crystal  case  functional  remark  result
bare Cu(111)  reaction Co(CO)3(NO) → Co(CO)2(NO)* + CO* at a full inhibitor layer of butanethiol (bound by BuSH → C4H9S* + ½ H2; 6.1 per nm²), less one molecule per cell,, 1.48 nm² cell, gas at 10 Pa  transition-state theory on r2SCAN+rVV10  not checked against measurements; from a constrained structure, not a true saddle; the inhibitors move aside, over an unknown barrier; the product can fall back, so it assumes a further step that takes 1 s; the top may be a constrained point on the way into the layer; with estimated vibrations  log10 of the net rate per site in s⁻¹ at 150 °C, ignoring competing reactions -17.7; log10 of the net rate per site in s⁻¹ at 250 °C, ignoring competing reactions -16.8; log10 of the net rate per site in s⁻¹ at 350 °C, ignoring competing reactions -16.2
amorphous SiO2 surface bearing 4.1 OH groups per nm²  reaction C10H23Si* + H2O → C10H24OSi + H* at a full inhibitor layer of (dimethylamino)dimethyl(octyl)silane (bound by SiMe2(nOct)(NMe2) + H* → SiC10H23* + C2H7N; 2.8 per nm²), A = 1.45 nm², P = 10 Pa  transition-state theory on rev-vdW-DF2//r2SCAN+rVV10  r2SCAN+rVV10 missed its lab check on layers' densities and losses; one patch of a glass that a learned potential made; the reference surface relaxed to a lower form; the slab has a lower form  log10 of the net rate per site in s⁻¹ at 150 °C, ignoring competing reactions -9.3; log10 of the net rate per site in s⁻¹ at 250 °C, ignoring competing reactions -7.6; log10 of the net rate per site in s⁻¹ at 350 °C, ignoring competing reactions -6.5; log10 of the net rate per site in s⁻¹ at 450 °C, ignoring competing reactions -5.6
bare TiN(100) slab  reaction MoO2Cl2 → MoO2Cl* + Cl* at a full inhibitor layer of hexafluoroacetylacetone (enol) (bound by Hhfac → C5HO2F6* + ½ H2; 2.8 per nm²), less one molecule per cell,, A = 1.78 nm², P = 10 Pa  transition-state theory on optB88-vdW//r2SCAN+rVV10  not checked against measurements; its electronic state is in doubt; the product can fall back, so it assumes a further step that takes 1 s; with estimated vibrations  log10 of the net rate per site in s⁻¹ at 250 °C, ignoring competing reactions -3.8; log10 of the net rate per site in s⁻¹ at 400 °C, ignoring competing reactions -2.8; log10 of the net rate per site in s⁻¹ at 550 °C, ignoring competing reactions -2.2
Mo(110) + (2×1)-O(3-fold hollow) at θ = 1/2  reaction HfCl4 → HfCl3* + Cl* at a full inhibitor layer of (dimethylamino)trimethylsilane (bound by SiMe3(NMe2) → SiC3H9* + C2H6N*; 1.1 per nm²), A = 1.82 nm², P = 10 Pa  transition-state theory on optB88-vdW//r2SCAN+rVV10  not checked against measurements; the product can fall back, so it assumes a further step that takes 1 s; with estimated vibrations  log10 of the net rate per site in s⁻¹ at 150 °C, ignoring competing reactions 0.2; log10 of the net rate per site in s⁻¹ at 250 °C, ignoring competing reactions -2.4; log10 of the net rate per site in s⁻¹ at 350 °C, ignoring competing reactions -4.2
a-HfO2 (F coverage: 6.7 nm⁻²)  bis(cyclopentadienyl)ruthenium adsorbed, A = 1.19 nm², P = 10 Pa  transition-state theory on ωB97M-V//r2SCAN+rVV10  not checked against measurements; one patch of a glass that a learned potential made; the slab has a lower form  log10(equilibrium coverage) of the molecularly adsorbed species at 250 °C, as a fraction of sites and with reactions neglected -2.1
W(110) (clean surface)  triisobutylaluminium adsorbed on a full inhibitor layer of aniline (bound by aniline → C6H6N* + ½ H2; 2.7 per nm²), in-plane cell area 1.48 nm²  optB88-vdW//r2SCAN+rVV10  not checked against measurements  adsorption energy of the intact molecule, negative when bound -1.54 eV
Ru(0001) (clean surface)  reaction Ir(MeCp)(chd) → C12H14Ir* + H* (by C-H scission; Ir(MeCp)(chd) = (1,3-cyclohexadiene)(methylcyclopentadienyl)iridium), A = 1.01 nm², P = 10 Pa  transition-state theory on optB88-vdW//r2SCAN+rVV10  r2SCAN+rVV10 missed its lab check on sticking probabilities; a higher saddle may lie on the way; assumes that the H is carried off; crowded by its periodic images; the adsorbed molecule has a nearly broken bond; with estimated vibrations  log10 of the net rate per site in s⁻¹ at 150 °C, ignoring competing reactions 2.6; log10 of the net rate per site in s⁻¹ at 250 °C, ignoring competing reactions 4.0; log10 of the net rate per site in s⁻¹ at 350 °C, ignoring competing reactions 4.0; log10 of the net rate per site in s⁻¹ at 450 °C, ignoring competing reactions 4.0
amorphous WO3 with 4.1 × 10¹⁴ OH/cm² (model of W native oxide)  reaction C5H13O3Si* + H* → C5H14O3Si at a full inhibitor layer of trimethoxy(propyl)silane (bound by Si(nPr)(OMe)3 + H* → SiC5H13O2* + CH4O; 2.0 per nm²), in-plane cell area 1.46 nm²  transition-state theory on ωB97M-V//r2SCAN+rVV10  r2SCAN+rVV10 missed its lab check on layers' densities and losses; one patch of a glass that a learned potential made; the reference surface relaxed to a lower form  forward activation energy from the Arrhenius equation at 250 °C 2.03 eV; 250 °C rate constant in the forward direction, as log10(k/s⁻¹) -6.9; log kb (base 10, backward reaction, s⁻¹) at 250 °C 1.0
OH-terminated wz-CoO(0001), 5.7 bridge-bonded OH per nm², a model for cobalt's native oxide  tetrakis(dimethylamido)hafnium adsorbed on a full inhibitor layer of butylphosphonic acid (bound by BuPO3H2 → PC4H10O3* + H*; 2.8 per nm²), less one molecule per cell,, in-plane cell area 1.40 nm²  rev-vdW-DF2//r2SCAN+rVV10  not checked against measurements; includes a rearrangement of the surface; this method nearly closes the oxide's gap  adsorption energy of the intact molecule, negative when bound -1.08 eV
NiSi(010) (bare, space group Pnma, shortest axis b)  tetrakis(ethylmethylamido)hafnium adsorbed, in-plane cell area 2.26 nm²  transition-state theory on r2SCAN+rVV10  not checked against measurements; the slab has a lower form  Arrhenius activation energy Ea,des for desorption of the intact molecule, T = 250 °C 3.05 eV; log10(A_des / s⁻¹) for molecular desorption at 250 °C 25.1; 150 °C rate constant for desorption as the intact molecule, as log10(k/s⁻¹) -11.2; 250 °C rate constant for desorption as the intact molecule, as log10(k/s⁻¹) -4.2; 350 °C rate constant for desorption as the intact molecule, as log10(k/s⁻¹) 0.5; 450 °C rate constant for desorption as the intact molecule, as log10(k/s⁻¹) 3.8
distorted bare cubic TaN(100) surface  HfCl4 adsorbed on a full inhibitor layer of acetic acid (bound by AcOH → C2H3O2* + ½ H2; 5.2 per nm²), less one molecule per cell,, in-plane cell area 1.54 nm²  r2SCAN+rVV10  not checked against measurements; its electronic state is in doubt; the ideal slab's distortion is peculiar to this cell  adsorption energy of the intact molecule, negative when bound -3.10 eV
bare Co(0001)  reaction Ru(tmm)(CO)3 → C7H5O3Ru* + H* (by C-H scission; Ru(tmm)(CO)3 = tricarbonyl(trimethylenemethane)ruthenium) at a full inhibitor layer of butylphosphonic acid (bound by BuPO3H2 → PC4H10O3* + ½ H2; 5.4 per nm²), less one molecule per cell,, 1.47 nm² cell, gas at 10 Pa  transition-state theory on rev-vdW-DF2//r2SCAN+rVV10  not checked against measurements; an unconfirmed saddle; assumes that the H is carried off; the inhibitors move aside, over an unknown barrier; the top may be a constrained point on the way into the layer; with estimated vibrations  log10 of the net rate per site in s⁻¹ at 150 °C, ignoring competing reactions -24.5; log10 of the net rate per site in s⁻¹ at 250 °C, ignoring competing reactions -20.1; log10 of the net rate per site in s⁻¹ at 350 °C, ignoring competing reactions -17.1
amorphous Si3N4 with 4.3 NH2 and 4.3 NH per nm²  reaction N-H* + Ni(dmap)2 → N-Ni(dmap)* + Hdmap (Ni(dmap)2 = bis(1-dimethylamino-2-propoxo)nickel), 2.33 nm² cell, gas at 10 Pa  transition-state theory on HSE06-D3(BJ)//r2SCAN+rVV10  r2SCAN+rVV10 missed its lab check on sticking probabilities; a lower, reacted state exists; a structure isn't fully relaxed; an upper limit; its edge-sharing tetrahedra may be unusually reactive; its electronic state is in doubt; one patch of a glass that a learned potential made; the slab has a lower form  log10 of the net rate per site in s⁻¹ at 150 °C, ignoring competing reactions 0.2; log10 of the net rate per site in s⁻¹ at 250 °C, ignoring competing reactions 0.4; log10 of the net rate per site in s⁻¹ at 350 °C, ignoring competing reactions 0.2; log10 of the net rate per site in s⁻¹ at 450 °C, ignoring competing reactions 0.1
amorphous Al2O3 with 7.2 OH per nm²  reaction O-H* + AsH3 → O-AsH2* + H2 (with that O pulled off the surface in the product's settled form, so that the unit has no bond to the surface), 1.11 nm² cell, gas at 10 Pa  transition-state theory on optB88-vdW//r2SCAN+rVV10  r2SCAN+rVV10 missed its lab check on sticking probabilities; a lower path may exist; a product has no bond to the surface, and might desorb; includes a surface proton's move; one patch of a glass that a learned potential made; the slab has a lower form  log10 of the net rate per site in s⁻¹ at 150 °C, ignoring competing reactions -15.5; log10 of the net rate per site in s⁻¹ at 250 °C, ignoring competing reactions -12.5; log10 of the net rate per site in s⁻¹ at 350 °C, ignoring competing reactions -10.5; log10 of the net rate per site in s⁻¹ at 450 °C, ignoring competing reactions -8.9
Si0.5Ge0.5(100)-(2×1):Cl (1 Cl per dimer atom)  reaction Cl* + Si3H8 → H* + SiH(SiH3)2Cl, in-plane cell area 1.22 nm²  optB88-vdW//r2SCAN+rVV10  not checked against measurements; one random arrangement of the alloy  reaction energy from the separated reactants to the adsorbed products -0.67 eV; net reaction energy with reactants and products at infinite separation -0.13 eV; desorption energy of the gaseous by-product 0.54 eV
Rh(111) (clean surface)  HfCl4 adsorbed on a full inhibitor layer of (dimethylamino)trimethylsilane (bound by SiMe3(NMe2) → SiC5H14N* + ½ H2; 2.0 per nm²), less one molecule per cell,, in-plane cell area 0.99 nm²  transition-state theory on optB88-vdW//r2SCAN+rVV10  not checked against measurements; its electronic state is in doubt; r2SCAN+rVV10's magnetism here may be an artefact; with estimated vibrations  Arrhenius activation energy Ea,des for desorption of the intact molecule, T = 250 °C 1.97 eV; 150 °C rate constant for desorption as the intact molecule, as log10(k/s⁻¹) -6.0; 250 °C rate constant for desorption as the intact molecule, as log10(k/s⁻¹) -1.5; 350 °C rate constant for desorption as the intact molecule, as log10(k/s⁻¹) 1.5
Si(100)-(2×1), with one H on each dimer atom, carrying the product of MoOCl4 → MoOCl3* + Cl* (opening one of the surface's Si-Si bonds)  H2 adsorbed, A = 1.18 nm², P = 10 Pa  transition-state theory on optB88-vdW//r2SCAN+rVV10  not checked against measurements; the precursor's own reaction is doubtful  log10(equilibrium coverage) of the molecularly adsorbed species at 250 °C, as a fraction of sites and with reactions neglected -7.6
Pt(111) (clean surface)  reaction MoO2Cl2 → MoO2Cl* + Cl* at a full inhibitor layer of butylphosphonic acid (bound by BuPO3H2 → PC4H10O3* + ½ H2; 4.8 per nm²), less one molecule per cell,, in-plane cell area 1.67 nm²  optB88-vdW//r2SCAN+rVV10  not checked against measurements; the reference layer relaxed to a lower form  reaction energy from the separated reactants to the adsorbed products -1.27 eV